With rev-vdW-DF2, we obtain for Al(N(CH<sub>3</sub>)<sub>2</sub>)Br_ads → AlBr_ads + N(CH<sub>3</sub>)<sub>2</sub>_ads on Al-terminated D023-ZrAl<sub>3</sub>(110) a breaking Al-N bond distance at the TS of 3.10 Å, an abs(ν<sub>imag</sub>) at the TS, rigid slab of 126 cm^-1, a transition-state net Bader charge of the adsorbate of -0.98 e and an E<sub>ZPE</sub>(TS) − E<sub>ZPE</sub>(IS) of -0.05 eV.